[ωB97M-V//ωB97X-D3(BJ)] metathesis reaction RhCl3 + GeH4 → RhHCl2 + GeH3Cl in the gas phase (remark: not checked against measurements; a ground state's spin is unsure): reaction enthalpy at 298 K = -88.7 kJ/mol, Gibbs energy of reaction at 100 °C and 1 bar = -100.4 kJ/mol, Gibbs energy of reaction at 200 °C and 1 bar = -103.8 kJ/mol, Gibbs energy of reaction at 300 °C and 1 bar = -107.2 kJ/mol, Gibbs energy of reaction at 400 °C and 1 bar = -110.6 kJ/mol
[HSE06 + one-dimensional multiphonon theory] Si, complex formed by a substitutional Ge atom and a substitutional Te atom (Ge(Si)–Te(Si)), net spin 1 μB at charge +1 and 0 μB at charge 0 (remark: depends on the cell's size; from an extrapolated curve; other routes probably dominate; such values missed their lab check badly, and real capture can be far faster): direct multiphonon capture cross-section at 300 K (electron capture at charge +1) = 3.6e-15 cm², direct multiphonon capture cross-section at 150 K (electron capture at charge +1) = 3.5e-15 cm², direct multiphonon capture cross-section at 450 K (electron capture at charge +1) = 4.3e-15 cm², direct multiphonon capture coefficient at 300 K (electron capture at charge +1) = 7.4e-08 cm³/s, activation energy of the capture cross-section near 300 K (electron capture at charge +1) = 0.01 eV
[r2SCAN + T-matrix] rhombohedral GaInZnO4 in #160, Ga-site Gd (Gd(Ga)), ordered model, neutral (remark: not checked against measurements; the real, disordered material conducts heat much less well): lowest resonant phonon-scattering frequency (sharp or broad, from the scattering phase shifts) = 2.3 THz
[RPBE on r2SCAN geometries] Ti2AlN in P63/mmc, Ge migration by the vacancy mechanism, on Al's site, paired with a vacancy of Al (remark: the same calculation in r2SCAN missed its lab check; diffusion in real samples may be far faster): activation energy of diffusion with equilibrium vacancies (against bulk Al) = 3.50 eV
[r2SCAN meta-GGA] amorphous mixed oxide of indium, gallium and zinc in the atomic proportions 1:3:6, O atom (bonded to 1 In and 2 Zn; to 1 In, 1 Ga and 2 Zn without the defect; 3.18 Å from the defect) at interstitial H (charge -1; as H on metal; nearest metals Zn at 1.6 Å, Zn at 1.8 Å, Zn at 2.6 Å, Ga at 2.9 Å and Ga at 3.4 Å) (remark: such values missed their lab check; a learned potential made the glass; usually not the lowest form at this charge; includes a lasting rearrangement of the glass): quadrupole coupling C_Q of ¹⁷O = -2.83 MHz, field-gradient asymmetry η = 0.46
[PBEsol ΔSCF on HSE06 geometries] amorphous HfO2 on amorphous In3GaZn2O8, O atom (bonded to 2 Hf at 2.03 to 2.04 Å and 1 Zn at 2.07 Å; 2.4 Å from the defect's centre; 1.5 Å into the amorphous HfO2 from the interface) at an O vacancy with added NH (charge 0; 0.1 Å into the amorphous In3GaZn2O8 from the interface) in a stack (remark: atoms' shifts narrowly missed their lab check; one small model of the interface; a lower structure may be missing): core-level O 1s binding-energy shift (relative to the same atom without the defect) = -0.04 eV, initial-state part of the O 1s shift (relative to the same atom without the defect) = -0.02 eV, final-state (screening) part of the O 1s shift (relative to the same atom without the defect) = -0.02 eV
[r2SCAN on HSE06 geometries] ferroelectric orthorhombic HfO2, complex formed by O-site C and an interstitial H atom (C(O)–H(i)), charge 0, spin 1/2, on the O site with 3 Hf at a mean 2.10 Å, about C1 symmetry, nucleus: Hf with 6 O at 2.07 to 2.22 Å, 1 C at 2.14 Å and 1 H at 2.55 Å, 2.14 Å from the atom with the most spin (remark: this charge is never the stable one; the electron may be partly the host's own; the isotropic part lacks core polarization): isotropic ¹⁷⁷Hf hyperfine coupling a = -29.9 MHz, axial ¹⁷⁷Hf hyperfine coupling b (A∥ = a + 2b) = 1.11 MHz
[DD-PBE0 on HSE06 geometries] m-ZrO2, O-site S (S(O)), charge -1, spin 1/2, on the O site with 3 Zr at a mean 2.09 Å, about C1 symmetry, nucleus: O with 4 Zr at 2.14 to 2.23 Å, 2.17 Å from the atom with the most spin: isotropic ¹⁷O hyperfine coupling a = 1.74 MHz, axial ¹⁷O hyperfine coupling b (A∥ = a + 2b) = -2.48 MHz, quadrupole coupling eQVzz/h of ¹⁷O = -0.87 MHz, net spin on the atom (in its Voronoi cell) = 0.034 electrons
[r2SCAN+rVV10] hydroxylated α-Al2O3(0001), with 15.3 bridging OH per nm², band of the O-H stretch of OH bonded to two Al (one mode per cell) at the reacting site after the step O-SiMe3* + Al2Me6 → O-Al2Me5* + SiMe4 (earlier: SiMe3(NMe2) binds at O-H and loses NMe2 as HNMe2), 1.4 nm² cell (remark: the product may have lower forms): mean length of the stretching bonds = 0.958 Å, Cartesian force constant between the bond's two atoms (along the bond) = 51.0 eV/Å²
[HISS + one-dimensional multiphonon theory with HSE06 coupling] anatase (TiO2), Ti-site Zn (Zn(Ti)), net spin 2 μB at charge +2 and 1 μB at charge +1 (remark: the same atoms are lower as another defect; the host also self-traps holes; from an extrapolated curve; such values missed their lab check badly, and real capture can be far faster): direct multiphonon capture cross-section at 300 K (hole capture at charge +1) = 1.3e-15 cm²
[HISS] Si dangling bond (backed by two C and one N) with Sb substituted for the Si, near the interface of nitrided SiO2 on 4H-SiC(11-20), 0.7 Å into the 4H-SiC from interface 1 (remark: one site in one model; not checked against measurements): passivation reaction energy (negative if exothermic) exchanging atoms with rhombohedral Sb and Si (Fermi level at mid-gap of 4H-SiC) = 0.50 eV
[rev-vdW-DF2] an adlayer of atomic P on Al/Ru-terminated RuAl(110), 1.01 nm² cell (remark: not checked against measurements; at best metastable in rev-vdW-DF2): mean formation energy per adsorbate (16.8 per nm², against PH3(g) and H2(g)) = -0.82 eV
[TASK on r2SCAN geometries] α-Ga2O3 (R-3c) with Ti/(Ti+Ga) = 3.12% (1.3×10²¹ cm⁻³), periodic array of neutral dopants, at the undoped r2SCAN lattice, site symmetry 1, no spin-orbit coupling (remark: not checked against measurements; another form is close in energy, and other methods may prefer it; one dopant per cell can't show mixed charge states): number of free carriers per dopant in the host's bands = 0.00
[rev-vdW-DF2] reaction Al(N(CH3)2)3* → Al(N(CH3)2)2* + N(CH3)2* on Al/Ni-terminated NiAl(110) precovered with 1.2 iPr-dad per nm², 1.64 nm² cell, iPr-dad: 1,4-diisopropyl-1,4-diazabutadiene (remark: this method missed its lab check on clean surfaces' barriers; any barrier to entering the layer is left out): energy of the transition state relative to the gas-phase reactant = -1.15 eV
[LAK on r2SCAN geometries] amorphous oxide of In and Ga in the atomic ratio 1:2, Ga atom (bonded to 5 O at 1.88 to 2.02 Å) (the higher in coupling of 2 such), defect-free, quenched sample 5 (remark: such values missed their lab check; a learned potential made the glass): quadrupole coupling C_Q of ⁷¹Ga = 15.8 MHz
[optB88-vdW//rev-vdW-DF2] formation of 2 H* from surface-bound H2 on the (0001) facet of Ru with CH2CHCH2 already adsorbed at an areal density of 2.9 nm⁻², 1.02 nm² cell (remark: the same calculation in rev-vdW-DF2 missed its lab check on clean surfaces' barriers): activation barrier from the adsorbed reactant = 0.03 eV, reverse activation barrier from the separately adsorbed products = 0.69 eV, energy of the transition state relative to the gas-phase reactant = -0.31 eV, energy of the transition state less that on the clean surface, both relative to the gas = 0.08 eV
[r2SCAN on HSE06 geometries] MgO, complex formed by Mg-site Sc and a Mg-site vacancy (Sc(Mg)–V(Mg)), charge +1, spin 1, about C2v symmetry, nucleus: Sc with 6 O at 2.04 to 2.18 Å, part of the defect, 4.6 Å from the atom with the most spin (remark: transition-metal guests' couplings missed their lab check; HSE06, which gave the structure, may spread the hole too far): isotropic ⁴⁵Sc hyperfine coupling a = -0.14 MHz, axial ⁴⁵Sc hyperfine coupling b (A∥ = a + 2b) = 0.15 MHz
[ωB97X-D3(BJ)] the gas-phase silylation Ir(hfac)(CO)2 + SiH4 → Ir(SiH3)(CO)2 + Hhfac, Hhfac: hexafluoroacetylacetone (enol), hfac: hexafluoroacetylacetonate: reaction entropy at 298 K and 1 bar = 65.8 J/(mol K), zero-point contribution to the reaction enthalpy = 7.4 kJ/mol
[HSE06 hybrid DFT] tetragonal HfSiO4 in #141, complex formed by Si-site Al and O-site F (Al(Si)–F(O)), charge +1, spin 1/2, about C1 symmetry, nucleus: O with 1 Al at 1.79 Å and 2 Hf at 2.20 to 2.36 Å, with the most spin: isotropic ¹⁷O hyperfine coupling a = -47.2 MHz, axial ¹⁷O hyperfine coupling b (A∥ = a + 2b) = -124 MHz, quadrupole coupling eQVzz/h of ¹⁷O = -14.3 MHz, field-gradient asymmetry η = 0.20, net spin on the atom (in its Voronoi cell) = 0.831 electrons, net s spin on the atom (in its PAW sphere) = 0.012 electrons
[LAK ΔSCF on r2SCAN geometries] amorphous In-Ga-Zn oxide (In:Ga:Zn = 1:4:1), In atom (with a share of the trapped electrons; neighbours O at 2.16, 2.16 and 2.17 Å; nearest metal Zn at 2.63 Å; 4.05 Å from the defect) at an O vacancy holding one H (charge -1; as H on metal; the missing O was bonded to 1 In, 1 Ga and 1 Zn; nearest metals Ga at 1.7 Å, In at 2.0 Å, Zn at 2.2 Å, Ga at 3.2 Å and Ga at 3.7 Å) (remark: not checked against measurements; a learned potential made the glass; metals trap two of the electrons, and in HSE06 such forms are almost never as stable as charge +1; without the cell's charged background, about 0.2 eV higher per unit of positive charge): core-level In 3d binding-energy shift (relative to its element's mean in the defect-free film) = -0.75 eV
[RPBE//rev-vdW-DF2] dissociation of adsorbed SiCl3I into SiCl2I* and Cl* on Si-terminated Mo5Si3(110) (remark: DFT didn't follow the whole path): energy of the transition state relative to the gas-phase reactant = 0.70 eV
[r2SCAN+rVV10 on r2SCAN geometries] cubic Cu in #225, cleavage fracture along a (100) sheet of N_i defects, 3.92 N per nm² or 1 per 4 primitive cells of the plane, neutral cell, cut between atomic planes 1.79 Å apart (remark: not checked against measurements): change in the rigid work of separation per N atom (from the pure crystal's) = -1.49 eV, peak traction (in rigid separation, estimated at r2SCAN's peak opening) = 20.6 GPa, relative change in the peak traction (from the pure crystal's, estimated at r2SCAN's peak opening) = -18.5 %
[LAK ΔSCF on r2SCAN geometries] amorphous HfO2 and amorphous SiO2 between TiN(001) electrodes with 1.7 more O per nm², Si atom (bonded to 3 O at 1.66 to 1.69 Å and 1 Ti at 2.87 Å; 1.1 Å from the defect's centre; 3.0 Å into the amorphous SiO2 from the electrode's outer plane) at an O vacancy (2.0 Å into the amorphous SiO2 from the electrode's outer plane) in a stack (remark: atoms' shifts narrowly missed their lab check; one small model of the interface; the stack has a lower, rebuilt form; the oxide's binding energies are probably too high): core-level Si 2p binding energy (from the Fermi level, calibrated to one measured line) = 101.36 eV
[r2SCAN meta-GGA] amorphous In-Zn oxide (In:Zn = 1:2), Zn atom (bonded to 4 O; 2.67 Å from the defect) at interstitial H (charge +1; as a hydroxyl; nearest metals Zn at 2.5 Å, Zn at 2.6 Å, Zn at 2.6 Å, Zn at 2.7 Å and Zn at 2.9 Å) (remark: not checked against measurements; a learned potential made the glass; without the cell's charged background, about 0.2 eV higher per unit of positive charge; with the core hole its sign may differ): initial-state Zn 1s binding-energy shift (relative to its element's mean in the defect-free film) = 0.27 eV, initial-state Zn 1s binding-energy shift (relative to the same atom without the defect) = 0.18 eV